DFT results

[DFT (r2SCAN)] LiCuIBr in R3m (remark: doubtful: it includes the strain energy of another functional's geometry): formation energy from the elements = -0.96 eV atom⁻¹
[rev-vdW-DF2] BN in P-6m2, pressurized to 1.5 GPa: relative change in volume ΔV/V0 = -3.602 %
[AM05] NbN in P6₃/mmc, constrained to the HfN lattice (remark: doubtful): avg. Fermi velocity vF = 4.980 10⁵ m/s
[DFT (PBEsol)] Li₂CoCuO₄ in I-4m2 (remark: doubtful): highest spin magnetic moment among all atomic sites = 1.013 Bohr magnetons
[DFT (PBEsol)] NaBiCl₄, sheet: computed direct gap Eg,dir = 3.000 eV
[PBE+D3(BJ)] fluorite CaF₂, +1.5% [110] uniaxial strain: lowest zone-center optical phonon frequency (negative if imaginary) = 231.7 cm⁻¹
[revTPSS] Sc₂AgCu in P4mm, constrained to the Ti₂AgCu lattice: N(E) within ~0.2 eV of EF = 0.919 states/eV per atom, avg. Fermi velocity vF = 1.756 10⁵ m/s
[DFT (r2SCAN)] HfTa₂NbO₈ in Imm2, +0.8% isotropic strain within the (100) plane: lattice parameter along the a axis = 6.773 Å, unit-cell parameter b = 6.994 Å, lattice parameter c = 6.137 Å, D_calc = 8.696 g cm⁻³, average nearest-neighbor distance = 2.021 Å, shortest Nb–X distance (X in the first shell) = 2.016 Å